{"compound": "Sc₂AsSe", "space_group": "P6₃/mmc", "method": "r²SCAN", "reflectance (450 nm) [%]": 30, "reflectance (550 nm) [%]": 30, "reflectance (633 nm) [%]": 30, "reflectance (650 nm) [%]": 30}